Computed values

We ran PET-MAD-S 1.6 (machine-learned potential) on MgSnN2 (R3m) (+1% biaxial strain in the (11-20) plane) and found that its strain energy Es is 2.070 meV per atom and its avg. in-plane stress (+ = tension) is 2.451 GPa. When RhHfGe (#189) (+1% (0001) biaxial strain) is calculated with r2SCAN (remark: doubtful), the strain energy Es is 1.842 meV per atom.